crystal  system  method  remark  binding energy (positive if bound) relative to a free O atom (charge 0 before and after) [eV]  binding energy (positive if bound) relative to a free O atom (charge -1 before and after) [eV]  binding energy (positive if bound) relative to a free O atom (Fermi level at mid-gap of GaN) [eV]  binding energy (positive if bound) relative to a free O atom (Fermi level at the CBM of GaN) [eV]
near-interface Ga dangling bond (three N neighbours) with an extra O, Al₂SiO₅ on GaN(0001)  Ga-face GaN(0001)/Al₂SiO₅, interface no. 1, 0.8 Å on the GaN side  HSE  one site in one model; the site was built around H, so may be tight; a lower structure may be missing; the passivant also bonds to other atoms; includes a wider rearrangement of the stack; not checked against measurements  4.79  7.65  4.42  7.33